Formula  Functional  Remark  Result
the gas-phase reaction Hf(NMe2)2(OH)2 → Hf(NMe2)(OH)2 + NMe2  ωB97M(2)//PBE0-D3(BJ)  not checked against measurements  bond dissociation enthalpy at 298 K 379.5 kJ/mol
the reaction CH2CH* + O* → C2H2* + OH* on Ru(10-11)  RPBE//rev-vdW-DF2  not checked against measurements  reaction energy (each species adsorbed separately) 0.06 eV